Calculated properties

With LDA, we obtain for neutral antisite magnesium on the nickel sublattice (MgNi) in MgLaNi4 (space group F-43m) (24-atom cell, from the pure elements) (remark: doubtful: it includes the strain energy of another functional's geometry) an energy of formation of 0.46 eV.

Calculations on a neutral hafnium interstitial (Hf_i) in MgHfPt2Bi2 (space group Fdd2) (24-atom cell, from the pure elements) with r2SCAN yield an energy of formation of 2.86 eV.

With MACE-MPA-0 (machine-learned potential), we obtain for a neutral sulfur vacancy (VS) (5-fold site) in CsLiMgS2 (space group C2/m) (30-atom cell, from the pure elements) an energy of formation of 4.37 eV.

Calculations on a neutral La vacancy in LaInO3 (space group P21/m) (30-atom cell, from the pure elements) with PBEsol yield an energy of formation of 13.53 eV.